Calculated properties

DFT-PBEsol predicts that ordered AlP0.25As0.75 (Pmm2) (remark: doubtful) has a directionally averaged hole effective mass (harmonic mean) of 0.278 m0. GLLB-SC gives Cd3 S1 Te5 Zn3 (Cm) (under biaxial strain of -0.5% in the (001) plane) a directionally averaged hole effective mass (harmonic mean) of 0.257 m0. DFT-PBE predicts that AlTaO4 (Cmc21) (+2.25% biaxial strain in the (001) plane, other dimensions held) (remark: doubtful) has a directionally averaged hole effective mass (harmonic mean) of 1.193 m0. DFT-PBE predicts that a 2D sheet of Sb1 Sc1 Se1 Te2 has a directionally averaged hole effective mass (harmonic mean) of 0.405 m0. DFT-PBE gives As2 Cd1 Pb2 (Cmc21) a directionally averaged hole effective mass (harmonic mean) of 0.259 m0. WC gives NaLiBi2O6 (R3) (remark: doubtful) a directionally averaged hole effective mass (harmonic mean) of 4.814 m0. DFT (LDA) predicts that ordered Si2.5Ge0.5N4 (Pm) has a directionally averaged hole effective mass (harmonic mean) of 1.028 m0. AM05 gives melilite-type Ba2MgGe2O7 a directionally averaged hole effective mass (harmonic mean) of 6.809 m0. DFT-r2SCAN gives Cd3 S4 Se1 Zn2 (R3m) a directionally averaged hole effective mass (harmonic mean) of 0.449 m0. DFT (LDA) gives ordered NaBr0.75Cl0.25 (Pm-3m) a directionally averaged hole effective mass (harmonic mean) of 0.907 m0. DFT (LDA) predicts that ordered Sn0.5Ge0.5Se (Pmn21) has a directionally averaged hole effective mass (harmonic mean) of 0.223 m0. DFT-r2SCAN gives a 2D sheet of O1 Pb1 (uniaxially strained in-plane by -2.4%, normal to a shortest lattice vector) a directionally averaged hole effective mass (harmonic mean) of 1.567 m0, a ΔE vs. the undeformed cell of 1.497 meV/atom and an in-plane uniaxial stress (+ tensile, − compressive) of -0.463 N/m. mBJ gives Ge1 Hf2 N4 (P21/m) (remark: doubtful) a directionally averaged hole effective mass (harmonic mean) of 1.495 m0. LAK gives Li2TaNbO6 (R3) (+1.6% biaxial strain in the (0001) plane) a directionally averaged hole effective mass (harmonic mean) of 2.145 m0, a ΔE vs. the undeformed cell of 3.054 meV/atom and a mean in-plane stress (negative in compression) of 3.451 GPa. GLLB-SC predicts that As1 Ge2 Sb1 Te5 (P3m1) has a directionally averaged hole effective mass (harmonic mean) of 0.047 m0. BLYP predicts that monoclinic ZrO2 (P21/c) (under biaxial strain of -1.5% in the (001) plane) (remark: doubtful) has a directionally averaged hole effective mass (harmonic mean) of 3.106 m0.